DFT results

tetragonal Ni-In compound Ni4In5 (space group I4/mmm) by mTASK → DOS within ~0.2 eV of E_F 0.481 states/eV per atom
HfFeAl5 (space group P4/mmm), -3.6% biaxial strain in the (110) plane, other dimensions held by rMS-RPBEl (remark: doubtful: the average over energy may be far from the value at the Fermi level itself, and can even change the other way) → DOS within ~0.2 eV of E_F 0.376 states/eV per atom
orthorhombic In2B2NAs3 (space group Amm2) by PBEsol (remark: doubtful) → DOS within ~0.2 eV of E_F 0.395 states/eV per atom
orthorhombic Mn-Pt-Co-Ni compound MnPt4CoNi3 (space group Imm2), +3% biaxial strain in the (001) plane by PBEsol → DOS within ~0.2 eV of E_F 1.126 states/eV per atom, electron spin polarization in an energy window around E_F -36.40 %, largest atomic spin magnetic moment 3.349 μB, energy relative to the unstrained structure 27.90 meV atom⁻¹, mean in-plane stress σ_∥ (positive = tensile) 11.17 GPa
hexagonal AlB2 (aluminum boride) (space group P6/mmm), -2% uniaxial strain along [1-100] by GW (G0W0@PBEsol) → DOS within ~0.2 eV of E_F 0.118 states/eV per atom
monoclinic ordered Ta0.25Nb0.75As0.25P0.75 (space group Cm), at 15 GPa by optB88-vdW → DOS within ~0.2 eV of E_F 0.131 states/eV per atom
L12 Pt3Al, -2% biaxial strain in the (111) plane by optB88-vdW → DOS within ~0.2 eV of E_F 0.684 states/eV per atom, average electron speed at the Fermi level 3.861 10⁵ m/s, energy relative to the unstrained structure 16.16 meV atom⁻¹, mean in-plane stress σ_∥ (positive = tensile) -8.979 GPa
YHg2Ga2 (space group I4/mmm) by r2SCAN → DOS within ~0.2 eV of E_F 0.192 states/eV per atom